| formula | case | theory | remark | isotropic hyperfine coupling constant of ¹⁷⁷Hf [MHz] | ¹⁷⁷Hf anisotropic hyperfine parameter b (A∥ = a + 2b) [MHz] |
|---|---|---|---|---|---|
| ferroelectric orthorhombic HfO2 | Al_Hf–Ta_Hf, charge +1, spin 1/2, about C1 symmetry, nucleus: Hf with 7 O at 2.02 to 2.46 Å, 2.46 Å from the atom with the most spin | r2SCAN on HSE06 geometries | the electron may be partly the host's own; the isotropic part lacks core polarization | -9.38 | 0.36 |